DFT results

BaIn$_{4}$Pd$_{2}$Pt [R$\bar{3}$m]
functional: r²SCAN
Ba 5p orbital occupancy per atom: 5.9
centroid of the occupied Ba 5p PDOS (E$_{F}$ = 0): -13.99 eV
Pd 4d orbital occupancy per atom: 9.4
centroid of the occupied Pd 4d PDOS (E$_{F}$ = 0): -3.05 eV
Pt 5d orbital occupancy per atom: 9.1
centroid of the occupied Pt 5d PDOS (E$_{F}$ = 0): -3.48 eV